SnGe3Si2N8 (Pm), neutral N-site vacancy (site 8 of 8), 28-atom simulation cell, with respect to the elemental phases | GGA-PBE | ΔE_f 2.30 eV
tantalum molybdenum nitride (TaMo3N4) (P-6m2), neutral Mo-site vacancy (site 1 of 2), 32-atom simulation cell, with respect to the elemental phases | GGA-PBEsol | ΔE_f 1.84 eV
fluorite-type NiSi2, neutral Si-site vacancy, 24-atom cell, Si-rich growth conditions | PET-OMAD-S (machine-learned potential) | ΔE_f 0.71 eV
Pd-Cu compound PdCu3 (P4/mmm), neutral Pd-on-Cu antisite defect (site 2 of 2), (001) biaxial strain ε = -2%, 32-atom cell, Pd-rich limit | r2SCAN+rVV10 (remark: doubtful: it includes the strain energy of another functional's geometry) | ΔE_f 0.20 eV
titanium tantalum niobium carbide (TiTaNbC3) (I4mm), neutral C-site vacancy (next to 1 Nb, 1 Ta and 4 Ti), 30-atom simulation cell, with respect to the elemental phases | DFT-LDA | ΔE_f 0.64 eV
TiSnS2Te2 (P3m1), neutral S interstitial, 24-atom cell, from the pure elements | PBE+D3(BJ) | ΔE_f -0.06 eV
cadmium mercury selenide (CdHgSe2) (P-4m2), neutral F interstitial, 32-atom simulation cell, with respect to the elemental phases | PET-MAD-S 1.6 (machine-learned potential) | ΔE_f -2.06 eV
monoclinic HfO2 (P21/c), neutral Hf vacancy, 24-atom cell, Hf-rich | GGA-PBEsol | ΔE_f 16.81 eV
gallium aluminum arsenide (Ga2AlAs3) (Pm), neutral Ga-on-Al antisite defect (site 2 of 2), 24-atom simulation cell, with respect to the elemental phases | DFT-LDA (remark: doubtful: it includes the strain energy of another functional's geometry) | ΔE_f 0.31 eV
MoGeSi (I4mm), neutral C interstitial, 27-atom simulation cell, with respect to the elemental phases | PET-OMAD-S (machine-learned potential) | ΔE_f 3.80 eV
K4Br3Cl (Im-3m), neutral K vacancy, 32-atom cell, from the pure elements | PET-OMat-S+D3(BJ) (machine-learned potential) | ΔE_f 3.52 eV
tantalum niobium phosphide (TaNbP2) (Imm2), neutral Ta-on-Nb antisite defect, 36-atom simulation cell, with respect to the elemental phases | GGA-PBEsol (remark: doubtful) | ΔE_f 0.18 eV